crystal	space group	functional	result
Cr3AlFe5Ni3O15N	Cm	r²SCANh	band gap by r2SCANh 1.50 eV; excess of the least direct gap over the band gap by r2SCANh 0.13 eV
MgFe4O5	P-1	r²SCAN+U	volume 10.1 Å³ per atom
PtSiO4	Pnc2	r2SCAN meta-GGA	net moment 0.00 μB per atom
ZnBaSb2O5	C2/c	r2SCAN meta-GGA	density 5.44 g/cm³; energy above competing phases 70 meV/atom; cohesive energy 4.37 eV/atom